Simulation summary

Crystal; Theory; Remark; Result
I41/amd Sn (110)/P63/mmc Tc (0001) stack; r²SCAN+rVV10; -; "W_sep 2.72 J/m²; smallest cross-interface atomic separation 2.67 Å; work function of the film minus that of the substrate -0.228 eV"
Cmcm ScGe (010)/F-43m GaAs (110) stack; r²SCAN+rVV10; this method failed a lab check: work of separation; W_sep 1.41 J/m²
Fm-3m VH2 (111)/Ima2 Ca2Al2O5 (110) stack, coincidence cell 2; r²SCAN+rVV10; this method failed a lab check: work of separation; W_sep 0.914 J/m²
P-6m2 WC (10-10)/P63mc BeO (11-20) stack; r²SCAN+rVV10; this method failed a lab check: work of separation; W_sep 0.376 J/m²
Cmcm HfGe2(010) on P63/mmc Ru(10-10); r²SCAN+rVV10; -; "W_sep 4.53 J/m²; smallest cross-interface atomic separation 2.54 Å; work function of the film minus that of the substrate -0.980 eV"
Fm-3m VN (100)/I4/mmm Ba2SnO4 (001) stack; r²SCAN+rVV10; this method failed a lab check: work of separation; W_sep 0.834 J/m²
Pmmn CuTe (001)/P21 Te2O5 (10-1) stack, coincidence cell 2; r²SCAN+rVV10; this method failed a lab check: work of separation; W_sep 0.248 J/m²
I4/m XeIF7(110) on Ia-3 Lu2O3(100), fit 2; r²SCAN+rVV10; -; "W_sep 1.32 J/m²; smallest cross-interface atomic separation 1.81 Å; interfacial dipole 3.54 eV"
P4/mbm Ta3B2 (110)/Fddd TiSi2 (010) stack; r²SCAN+rVV10; -; "W_sep 4.00 J/m²; smallest cross-interface atomic separation 2.00 Å; work function of the film minus that of the substrate -0.486 eV"
I4/mcm Pt3Ge (211)/Immm Na2PtO2 (011) stack; r²SCAN+rVV10; this method failed a lab check: work of separation; W_sep 1.12 J/m²
Pnma MoO3 (100)/Pca21 PtGeSe (010) stack; r²SCAN+rVV10; -; "W_sep 0.253 J/m²; smallest cross-interface atomic separation 2.84 Å; interfacial dipole 1.25 eV"
R3m NiS(11-20) on Pmn21 TaIrTe4(001); r²SCAN+rVV10; -; "W_sep 0.369 J/m²; smallest cross-interface atomic separation 3.18 Å; work function of the film minus that of the substrate 1.09 eV"
Pnma Cr3C2 (001)/P63/mmc Mg (10-11) stack, coincidence cell 3; r²SCAN+rVV10; -; "W_sep 2.53 J/m²; smallest cross-interface atomic separation 2.45 Å; work function of the film minus that of the substrate 0.925 eV"
I4/m CsAgO (100)/Pnma SrCaGe (101) stack, coincidence cell 2; r²SCAN+rVV10; -; "W_sep 0.670 J/m²; smallest cross-interface atomic separation 2.23 Å; interfacial dipole -1.61 eV"
Pm-3m BaZrO3 (110)/P42/nmc ZrO2 (100) stack, coincidence cell 2; r²SCAN+rVV10; -; "W_sep 1.96 J/m²; smallest cross-interface atomic separation 2.01 Å; interfacial dipole -0.0577 eV"
Cmcm La3TaO7 (100)/Pnma MoO3 (100) stack; r²SCAN+rVV10; -; "W_sep 0.594 J/m²; smallest cross-interface atomic separation 2.75 Å; interfacial dipole -3.43 eV"